Si-I, Ti_i defect, charge 0, spin 1, about C3v symmetry, nucleus: Si with 4 Si at 2.36 Å, 5.96 Å from the atom with the most spin, mean of 3 alike | HSE (remark: the ground state is unsure; the isotropic part lacks core polarization) | isotropic hyperfine interaction with the ²⁹Si nucleus 5.69 MHz | anisotropic ²⁹Si hyperfine constant b (A∥ = a + 2b) -0.08 MHz
HfZrO4 (space group Pc), Al on Hf's site next to Al on Hf's site, polar orthorhombic phase, Hf and Zr in alternate (001) planes, charge -1, spin 1/2, about C1 symmetry, nucleus: Hf with 7 O at 2.05 to 2.31 Å, 3.61 Å from the atom with the most spin | r2SCAN on HSE06 geometries (remark: this charge is never the stable one; the isotropic part lacks core polarization) | ¹⁷⁷Hf isotropic hyperfine parameter a_iso -8.68 MHz | ¹⁷⁷Hf anisotropic hyperfine parameter b (A∥ = a + 2b) 0.48 MHz
KNbO3(001) thin-film capacitor (polar tetragonal P4mm phase) with Ir-terminated IrAl(001) electrodes at zero bias (short circuit), 16 cation layers, NbO2 below, KO above, CsCl-type IrAl lattice-matched to the film, abrupt interfaces, monodomain, polarization oriented toward the top interface | r2SCAN+rVV10 (remark: not checked against measurements; the electrode is strained by up to 6.1%; sensitive to the k-mesh; carriers spilled into the film in r2SCAN+rVV10, so barriers and fields reflect a pinned band edge, not the interface) | electric flux density at the center of the film 32.6 μC cm⁻²
0.25 ML O(hcp)/Ru(0001)-(2×2), Cl atom (in Cl3Si; bonded to Si; Cl-Si 2.05 Å) of the adsorbed product of the step Si2Cl6 → SiCl3* + SiCl3* (SiCl3 = trichlorosilyl), areal coverage of 0.99 per square nanometer | PBEsol ΔSCF on r2SCAN+rVV10 geometries (remark: its lab check passed, but had no case like this; the product may have lower forms) | Cl 2p3/2 core-level binding energy relative to EF (calibrated against one experimental peak) 199.32 eV
amorphous-phase GeS2, reaction S-S + CH3OH → S-OCH3 + H-S of one molecule with one S-S bond, scissile homonuclear S–S bond of 2.06 Å, picked for low TS energy, attacked S bound to 1 S and 1 Ge, leaving S bound to 1 S and 1 Ge at an angle of 93° to the bond | transition-state theory on r2SCAN+rVV10 (remark: not checked against measurements; a learned potential made the glass; other bonds change too; the highest of 2 saddles; a higher saddle may lie on the way; no tunnelling or back reaction) | log10 of the pre-exponential factor in s⁻¹ at 25 °C, including the zero-point contribution 14.5 | log10 of the first-order rate constant in s⁻¹ at 400 °C for a molecule adjacent to the bond -4.4 | log10 of the number of reactions per bond per second at 400 °C when equilibrated with the gas at 1 bar -11.5 | log10 of the pre-exponential factor in s⁻¹ at 400 °C, including the zero-point contribution 13.1 | log10 of the first-order rate constant in s⁻¹ at 900 °C for a molecule adjacent to the bond 2.7 | log10 of the number of reactions per bond per second at 900 °C when equilibrated with the gas at 1 bar -4.7
zinc blende AlP (space group F-43m, cubic), La_Al defect, neutral charge state, defect density 1×10²⁰ cm⁻³ | PBEsol (partly with r2SCAN force constants) + T-matrix and Boltzmann transport (remark: the same calculation in r2SCAN missed its lab check; from a small supercell, whose images affect the defect strongly) | κph at T = 200 K 40.1 W m⁻¹ K⁻¹ | κph at T = 400 K 25.9 W m⁻¹ K⁻¹ | κph at T = 600 K 19.0 W m⁻¹ K⁻¹
bare (100) facet of NiO, reaction Ni* + Htfac(g) → Ni(tfac)* + H* (on O) (tfac = trifluoroacetylacetonate) at a top Ni atom (originally bonded to 5 O), surface area of 1.38 nm² per cell | rev-vdW-DF2//r2SCAN+rVV10 (remark: not checked against measurements) | reaction energy for uptake of the ligand -1.10 eV
grain-boundary diffusion of Ta in the Σ9 (114)[1-10] symmetric tilt boundary of bcc Mo | r²SCAN (remark: this method missed its lab check) | migration energy of the Ta–vacancy pair on Mo sites along [1-10] 2.12 eV | migration energy of the Ta–vacancy pair on Mo sites along [22-1] 2.18 eV | Ta interstitial(cy) migration barrier along [22-1] 2.08 eV